Crystal  Method  Remark  Atomic adsorption energy with respect to the isolated atom (negative means binding) [eV]
single Cu adatom on a pseudomorphic Ni bilayer on Cu(111)  RPBE  the same calculation in r2SCAN+rVV10 missed its lab check on metal adatoms; the added element's arrangement is assumed  -2.551